Simulation summary

Ag2O (Cmme) (under +1.6% of biaxial strain in the (110) plane) was studied in optB88-vdW, where its calculated highest occupied to lowest unoccupied eigenvalue gap equals 0.066 eV.
A C_Si center (site 2 of 2) in R8 Si (12.5% C-doped, under -1% (0001) epitaxial strain) was studied in GGA-PBE, where its calculated highest occupied to lowest unoccupied eigenvalue gap equals 0.000 eV.
A Ge_In center in Al1 Ga1 In1 P3 (P3m1) (1 out of 4) was studied in PBE0, where its calculated highest occupied to lowest unoccupied eigenvalue gap equals 0.000 eV.
A Se_P center (site 9 of 10) in Al1 As2 Ga10 In1 P10 (P1) (1 out of 10) was studied in GGA-PBEsol, where its calculated highest occupied to lowest unoccupied eigenvalue gap equals 0.000 eV.
Within r²SCAN, a neutral Va_Ge center in spinel Mg₂GeO₄ (28-atom host supercell) is found to have a calculated highest occupied to lowest unoccupied eigenvalue gap of 0.000 eV.
A neutral Va_Te center (site 2 of 4) in In1 Sb1 Se1 Te2 (Cm) (30-atom host supercell) was studied in PBE+D3(BJ), where its calculated highest occupied to lowest unoccupied eigenvalue gap equals 0.000 eV.
Within r2SCAN+rVV10, a neutral Teᵢ center in Bi1 Sb3 Se1 Te5 (Cm) (30-atom host supercell) (remark: doubtful) is found to have a calculated highest occupied to lowest unoccupied eigenvalue gap of 0.294 eV.
In4P2AsSb (Pmm2) was studied in r²SCAN, where its calculated highest occupied to lowest unoccupied eigenvalue gap equals 0.159 eV.
Within vdW-DF-C09, Cr2 S4 Zn1 (I4₁/amd) is found to have a calculated highest occupied to lowest unoccupied eigenvalue gap of 0.000 eV.
Within PBE+D3(BJ), a P_Se center in Hf1 Se2 (P3̄m1) (25% P-doped, under -1% (0001) epitaxial strain) is found to have a calculated highest occupied to lowest unoccupied eigenvalue gap of 0.000 eV.
A Sn_Al center in Al1 B1 N1 P1 (P6̄m2) (25% Sn doping) was studied in LDA, where its calculated highest occupied to lowest unoccupied eigenvalue gap equals 0.000 eV.
Within GGA-PBEsol, a neutral Va_Si center (next to 1 Ge and 3 Sn) in Ge1 Si2 Sn1 (P3m1) (36-atom host supercell) is found to have a calculated highest occupied to lowest unoccupied eigenvalue gap of 0.000 eV.
Within PBE0, a neutral Va_N center in Ge2 N2 O1 (Cm) (30-atom host supercell) is found to have a calculated highest occupied to lowest unoccupied eigenvalue gap of 1.811 eV, a net spin magnetization integrated over the cell of 1 μ_B and a max. atomic spin moment ms of 0.203 μ_B.
LuNiBi (I-4m2) (under -1% of biaxial strain in the (001) plane) was studied in GGA-PBEsol, where its calculated highest occupied to lowest unoccupied eigenvalue gap equals 0.057 eV.
Within optB88-vdW, stannite-type Cu₂HgGeS₄ (at a (001) biaxial strain of +1.5%) is found to have a calculated highest occupied to lowest unoccupied eigenvalue gap of 0.000 eV.
Within PBE0, a F_S center (site 6 of 6) in S3 Se1 Sn2 (P3m1) (1 out of 18) is found to have a calculated highest occupied to lowest unoccupied eigenvalue gap of 0.000 eV.
Within GGA-PBEsol, As substituting for Se (site 2 of 4) in MgCd4SSe4 (Imm2) (25% As) is found to have a calculated highest occupied to lowest unoccupied eigenvalue gap of 0.000 eV.
Within r2SCAN+D3(BJ), a neutral Al-on-Se antisite in Al2SeS (P-6m2) (32-atom cell) is found to have a calculated highest occupied to lowest unoccupied eigenvalue gap of 0.000 eV.
A neutral Va_Si center in Ge1 Si1 (Imm2) (biaxially strained by -1% in the (001) plane (tetragonal {100}), cell of 32 atoms) was studied in GFN1-xTB (tight binding), where its calculated highest occupied to lowest unoccupied eigenvalue gap equals 0.000 eV.
Within LDA, a neutral Va_Ge center (site 2 of 5) in C1 Ge5 Si4 Sn2 (P1) (24-atom host supercell) is found to have a calculated highest occupied to lowest unoccupied eigenvalue gap of 0.023 eV.
A neutral Va_Se center (site 5 of 6) in Sb4 Se3 Te3 (Pm) (40-atom host supercell) was studied in GGA-PBE, where its calculated highest occupied to lowest unoccupied eigenvalue gap equals 0.192 eV.
A neutral Cuᵢ center in C1 Ge2 Si3 (P3m1) (36-atom host supercell) was studied in r²SCAN, where its calculated highest occupied to lowest unoccupied eigenvalue gap equals 0.000 eV.
Within r2SCAN0, a H_O center (site 3 of 3) in Ba3 O7 Ti2 (Fmm2) (1 out of 14) is found to have a calculated highest occupied to lowest unoccupied eigenvalue gap of 0.000 eV.
Zn substituting for Ga (site 3 of 4) in InGa4Sb5 (Cm) (1 in 12) was studied in PBE+D3(BJ), where its calculated highest occupied to lowest unoccupied eigenvalue gap equals 0.000 eV.